Calculated properties

Na3MnO4 in Pmn21; r2SCAN meta-GGA; degree of spin polarisation of a current flowing in the best direction 0.0 %; maximal altermagnetic spin-splitting energy 0.00 eV; average altermagnetic spin splitting 0.000 eV; energy gain of the most stable altermagnetic configuration over the lowest non-altermagnetic one -1.3 meV per magnetic atom
monoclinic CuHgO₂ in P2₁/c, #14; r2SCAN meta-GGA; degree of spin polarisation of a current flowing in the best direction 0.0 %; maximal altermagnetic spin-splitting energy 0.00 eV; average altermagnetic spin splitting 0.000 eV; energy gain of the most stable altermagnetic configuration over the lowest non-altermagnetic one -5.3 meV per magnetic atom
orthorhombic Rb₂RuTaO₆ in Imm2, #44; r2SCAN+rVV10; degree of spin polarisation of a current flowing in the best direction 0.0 %; maximal altermagnetic spin-splitting energy 0.00 eV; average altermagnetic spin splitting 0.000 eV; energy gain of the most stable altermagnetic configuration over the lowest non-altermagnetic one -6.1 meV per magnetic atom
orthorhombic Li₂VCl₄ in Imma, #74; r2SCAN+U+rVV10; degree of spin polarisation of a current flowing in the best direction 0.0 %; maximal altermagnetic spin-splitting energy 0.00 eV; average altermagnetic spin splitting 0.000 eV; energy gain of the most stable altermagnetic configuration over the lowest non-altermagnetic one -0.4 meV per magnetic atom
orthorhombic CuCrO₄ in Cmcm, #63; r2SCAN meta-GGA; degree of spin polarisation of a current flowing in the best direction 0.0 %; maximal altermagnetic spin-splitting energy 0.00 eV; average altermagnetic spin splitting 0.000 eV; energy gain of the most stable altermagnetic configuration over the lowest non-altermagnetic one -1.9 meV per magnetic atom
tetragonal MnSbO₄ in I4₁md, #109; r2SCAN+U; degree of spin polarisation of a current flowing in the best direction 0.0 %; maximal altermagnetic spin-splitting energy 0.00 eV; average altermagnetic spin splitting 0.000 eV; energy gain of the most stable altermagnetic configuration over the lowest non-altermagnetic one -49.4 meV per magnetic atom
cryolite-type Na₃TiF₆; r2SCAN+U; degree of spin polarisation of a current flowing in the best direction 0.0 %; maximal altermagnetic spin-splitting energy 0.00 eV; average altermagnetic spin splitting 0.000 eV; energy gain of the most stable altermagnetic configuration over the lowest non-altermagnetic one 0.0 meV per magnetic atom
monoclinic KNbF₅ in C2/c, #15; r2SCAN meta-GGA; degree of spin polarisation of a current flowing in the best direction 0.0 %; maximal altermagnetic spin-splitting energy 0.00 eV; average altermagnetic spin splitting 0.000 eV; energy gain of the most stable altermagnetic configuration over the lowest non-altermagnetic one -10.0 meV per magnetic atom